Calculated properties

1. CoHfMnZr [F4̄3m]: DFT (r2SCAN) Hf 5d partial density of states at the Fermi level per eV per Hf atom 0.25, Zr 4d partial density of states at the Fermi level per eV per Zr atom 0.27, Mn 3d partial density of states at the Fermi level per eV per Mn atom 0.54, Co 3d partial density of states at the Fermi level per eV per Co atom 0.16
2. CNiSc₂Zn [P4/mmm]: DFT (r2SCAN) average Bader charge of Sc 1.59 e, average Bader charge of Ni -0.26 e, average Bader charge of Zn -1.20 e, average Bader charge of C -1.72 e
3. AuBZr [Cmcm]: DFT (r2SCAN) elastic modulus c11 281 GPa, elastic modulus c12 150 GPa, elastic modulus c13 135 GPa, elastic modulus c22 262 GPa, elastic modulus c23 127 GPa, elastic modulus c33 338 GPa
4. AcS₂Tl [R3̄m]: r²SCAN+rVV10 calculated energy gap 2.5 eV
5. CrFe₄LaO₁₅Sr₄ [Cm]: r²SCAN+U shifted to the HSE06 gap static index of refraction (electronic only) 2.92, electronic dielectric constant 8.53, n(589 nm) 3.14, birefringence Δn at long wavelengths 0.411, double refraction for 589 nm light 1.448, photon energy hν at the 1 per micron onset of direct absorption 1.27 eV
6. O₁₂RaSr₂Y₆ [P6̄]: r²SCAN shifted to the HSE06 gap photon energy hν at the 1 per micron onset of direct absorption 5.04 eV, calculated offset of the absorption onset above the band gap 0.55 eV, photon energy hν at the 10 per micron onset of direct absorption 6.31 eV, direct optical absorption coefficient α at λ = 589 nm 0.00 per μm, ideal solar cell efficiency η (thickness L = 0.5 μm, direct absorption) 0.0 %
7. CuDy₃GeSe₇ [P6₃]: DFT (r2SCAN) Dy 5d orbital occupancy per atom 1.8, Cu 3d orbital occupancy per atom 9.7, barycentre of the filled part of the Cu 3d band referenced to the valence band edge E_v -1.80 eV, Ge 4s orbital occupancy per atom 1.3, barycentre of the filled part of the Ge 4s band referenced to the valence band edge E_v -9.74 eV, Ge 4p orbital occupancy per atom 2.2
8. Cu3Au12Zn [P4/mmm]: DFT (r2SCAN) interband ε_2 at 0.5 eV 145, interband ε_2 at 0.75 eV 34, interband ε_2 at 1 eV 14, interband ε_2 at 1.25 eV 7.5, interband ε_2 at 1.5 eV 4.1, interband ε_2 at 2 eV 4.0
9. Cu3CoS4 [P-43m]: DFT (r2SCAN) avg. Bader vol. (Cu) 12.6 Å^3, avg. Bader vol. (Co) 10.4 Å^3, avg. Bader vol. (S) 24.7 Å^3
10. Cl₉Mg₂PuRb₃ [P3̄m1]: r²SCAN+rVV10 m_e* 0.38 m0
11. C₃₈H₃₂As₂ [C2]: r²SCAN+rVV10 energy above the hull (EAH) 178 meV atom⁻¹, cohesive energy E_c 5.16 eV atom⁻¹, volumetric mass density 1.43 g cm⁻³
12. K5BaNbP4 [Cc]: r²SCAN+rVV10 m_h* at 15° from [101] 3.0 m0, b-axis hole effective mass 3.6 m0, m_h* along [101̄] 6.2 m0
13. Y2Ni3IrGe4 [P-4m2]: DFT (r2SCAN) Fermi-level density of states g(E_F) in the presence of SOC 0.44 per eV per atom
14. Cs₄Sn₂Te₇ [C2/c]: r²SCAN+rVV10 density of states effective mass for electrons 1.7 m0, conduction band effective density of states N_c at 300 K 5.4e+19 per cm³, CB1–CB2 separation 0.00 eV, effective mass of a hole (m*_h) 3.8 m0, valence band DOS mass 6.6 m0, effective DOS N_v (T = 300 K) 4.2e+20 per cm³
15. FeTe₂Ti₆ [P6̄2m]: DFT (r2SCAN) log-log slope of magnetic moment versus volume 4.70, incompressibility K 118 GPa
16. O₁₄P₂Pb₃PoZn₃ [P321]: DFT (r2SCAN) m* of holes parallel to the (001) plane 7.0 m0, hole effective mass along the c axis 4.3 m0
17. GePt₂Zr [Cmcm]: DFT (r2SCAN) maximum ρλ over the transport axes 33.0 ×10⁻¹⁶ Ω m²
18. B₂NiRh₃ [Ibam]: DFT (r2SCAN) NN Ni–B separation 2.07 angstrom, NN Rh–B separation 2.15 angstrom
19. AlGaMo [P1̄]: DFT (r2SCAN) L* value 76, a* -2, CIE 1976 b* coordinate 4, C* 4
20. Cu₂NbS₄Tl [Ama2]: DFT (r2SCAN) NN Nb–S separation 2.29 angstrom, NN Cu–S separation 2.31 angstrom, NN Tl–S separation 3.21 angstrom
21. La2Cu2As3O [P21/m]: DFT (r2SCAN) electronic density of states at the Fermi level N(E_F) 0.48 per eV per atom
22. F₅InSn [Immm]: r²SCAN with spin–orbit coupling r2SCAN E_g w/ SOC 2.78 eV
23. CaCu5Ga2 [Immm]: DFT (r2SCAN) Ga NQCC (absolute value) 23.3 MHz, highest Ga NQR frequency 12.8 MHz
24. Ba₂RbS₅U [Immm]: hybrid DFT (HSE06) calculated energy gap 2.2 eV
25. Ca4CuP3 [P63/mmc]: DFT (r2SCAN) bulk elastic modulus 52 GPa
26. B₂O₄Zn [C2/c]: DFT (r2SCAN) shear modulus 68.7 GPa, tensile modulus 176 GPa, Poisson's ratio σ 0.28, volumetric mass density 4.47 g cm⁻³, incompressibility K 102 GPa, universal anisotropy index A^U 5.2; vs measured: B2O4Zn (phase not stated): density 4.2 g/cm³ (single crystal)
27. Cl₆CsCuPu [C2]: r²SCAN+U+rVV10 NN Cu–Cl separation 2.27 angstrom, NN Pu–Cl separation 2.55 angstrom, NN Cs–Cl separation 3.50 angstrom
28. As₂Hf₂STe [Imm2]: DFT (r2SCAN) average Bader charge of Hf 1.82 e, average Bader charge of As -0.87 e, average Bader charge of Te -0.76 e, average Bader charge of S -1.14 e
29. GaMg₂O₆V [R3]: DFT (r2SCAN) O 2p orbital occupancy per atom 5.1, barycentre of the filled part of the O 2p band referenced to the valence band edge E_v -2.22 eV
30. AuIrTe2 [R-3m]: r²SCAN+rVV10 density of states effective mass for electrons 0.98 m0, conduction band effective density of states N_c at 300 K 2.4e+19 per cm³, CB1–CB2 separation 2.27 eV, effective mass of a hole (m*_h) 0.86 m0, valence band DOS mass 2.3 m0, effective DOS N_v (T = 300 K) 8.7e+19 per cm³
31. La2Co [Pnma]: DFT (r2SCAN) La 5d partial density of states at the Fermi level per eV per La atom 0.74, La 4f partial density of states at the Fermi level per eV per La atom 0.073, Co 3d partial density of states at the Fermi level per eV per Co atom 0.44
32. Ni8Pt2Sb [C2/m]: DFT (r2SCAN) saturation magnetisation μ_0M_s 0.39 T, spin polarization at the Fermi level -62 %